Simulation summary

* AlGaO6Sc2 (R3), Sc_Ga^{0} center, 40-atom cell, μi = μi(pure element): PW91 (remark: doubtful: it includes the strain energy of another functional's geometry) defect formation energy -4.3 eV
* PbSb4Te7 (P-3m1), V_Sb^{0} center (site 2 of 2), 36-atom cell, μi = μi(pure element): LDA defect formation energy 1.7 eV
* BiGeSb3Te7 (P3m1), V_Te^{0} center (site 3 of 7), 36-atom cell, μi = μi(pure element): rev-vdW-DF2 (remark: doubtful) defect formation energy 1.6 eV
* CuNaSe (P4/nmm), Xe_i^{0} center, 24-atom cell, μi = μi(pure element): PET-MAD-S 1.6+D3(BJ) (machine-learned potential) defect formation energy 5.7 eV
* CdHg2Te5Zn2 (Imm2), V_Te^{0} center (next to 4 Zn), 30-atom cell, μi = μi(pure element): r²SCAN (remark: doubtful: it includes the strain energy of another functional's geometry) defect formation energy 3.3 eV
* Al2GaSb3 (P3m1), V_Ga^{0} center, 24-atom cell, μi = μi(pure element): GGA-PBEsol (remark: doubtful) defect formation energy 2.1 eV
* chalcopyrite MgSiN2 (I-42d), neutral N vacancy, 32-atom cell, from the pure elements: MACE-MPA-0 (machine-learned potential) defect formation energy 4.5 eV
* C15 HfZn2 (Fd-3m), Zn_Hf^{0} center, hafnium-rich, 24 atoms/cell: GGA-PBE defect formation energy 0.7 eV
* AlB3N4 (Pm), V_N^{0} center (site 1 of 4), 32-atom cell, μi = μi(pure element): LDA (remark: doubtful: it includes the strain energy of another functional's geometry) defect formation energy 7.1 eV
* SnSi7Ge8 (I-4m2), neutral Sn-on-Ge antisite (next to 3 Si and 1 Sn), 32-atom cell, from the pure elements: r2SCAN+D3(BJ) (remark: doubtful: it includes the strain energy of another functional's geometry) defect formation energy 0.6 eV
* lanthanum yttrium oxide (P2_1/m), V_O^{0} center (next to 3 La and 1 Y), 30-atom cell, μi = μi(pure element): RPBE (remark: doubtful: it includes the strain energy of another functional's geometry) defect formation energy 6.3 eV
* rutile stannic oxide, O_i^{0} center, 24-atom supercell at +3% equibiaxial strain parallel to (001), O-rich growth conditions: GGA-PBE defect formation energy 2.3 eV
* ZrHfO4 (P-4m2), neutral Hf vacancy, 24-atom cell, from the pure elements: GGA-PBEsol defect formation energy 16.6 eV
* Ge4SSe2Te (Pm), neutral Se vacancy (site 2 of 2), 32-atom cell, from the pure elements: LDA (remark: doubtful: it includes the strain energy of another functional's geometry) defect formation energy 2.4 eV
* AgScSn (P31m), V_Sn^{0} center (next to 6 Ag and 3 Sc), 27-atom cell, μi = μi(pure element): LDA (remark: doubtful: it includes the strain energy of another functional's geometry) defect formation energy 2.3 eV
* Bi2SSb2Te5 (P-1), S_Sb^{0} center, 30-atom cell, μi = μi(pure element): PET-OMat-S+D3(BJ) (machine-learned potential) defect formation energy 1.1 eV